Task: estimate the HSE06 on r2SCAN geometries result for Mn-substituted 4H-SiC (P63mc, 2.78% of Si atoms replaced, dopant density 1.3×10²¹ cm⁻³) (periodic array of neutral dopants, site beside 4 C (quasi-cubic), at the undoped r2SCAN lattice, site symmetry 3m, no spin-orbit coupling) (remark: not checked against measurements; another form is close in energy, and other methods may prefer it).
Answer: calculated mean energy of the lowest majority-spin impurity band in the gap (above the valence band edge) 1.14 eV, calculated bottom of the lowest majority-spin impurity band in the gap (above the valence band edge) 0.88 eV, calculated top of the lowest majority-spin impurity band in the gap (above the valence band edge) 1.86 eV, filling of the lowest majority-spin impurity band in the gap 75 %, share on Mn of the lowest majority-spin impurity band in the gap 42 % and share on Mn's neighbors of the lowest majority-spin impurity band in the gap 30 %

Task: estimate the HSE06 on r2SCAN geometries result for InGaZnO4 (R3m) with Mn on 11.1% of the Zn sites (1.4×10²¹ cm⁻³) (crystal with Ga and Zn in separate layers, periodic array of neutral dopants, at the undoped r2SCAN lattice, no spin-orbit coupling) (remark: not checked against measurements; the valence band edge is ill-defined).
Answer: calculated mean energy of the lowest majority-spin impurity band in the gap (above the valence band edge) 0.19 eV, calculated bottom of the lowest majority-spin impurity band in the gap (above the valence band edge) 0.16 eV, calculated top of the lowest majority-spin impurity band in the gap (above the valence band edge) 0.22 eV, filling of the lowest majority-spin impurity band in the gap 100 %, share on Mn of the lowest majority-spin impurity band in the gap 56 % and share on Mn's neighbors of the lowest majority-spin impurity band in the gap 22 %